Calculated properties

## VCrRh₁₀ intermetallic (#8)
SevenNet-0 (machine-learned potential) results
CrRh₅–VRh₅ mixing energy (P6̄2m endmembers as reference): 5.004 meV per atom